First-principles data

molybdenum monoarsenide (P6_3/mmc) | LDA | density of electronic states g(E) within roughly 0.2 eV on either side of the Fermi level: 0.520 states/eV per atom | Fermi velocity averaged over the Fermi surface: 5.190 10⁵ m/s
AlB3As4 (Imm2) | GFN1-xTB (tight binding) (remark: doubtful: it relaxed to a cell whose proportions differ from the given one's by over 8%) | density of electronic states g(E) within roughly 0.2 eV on either side of the Fermi level: 0.193 states/eV per atom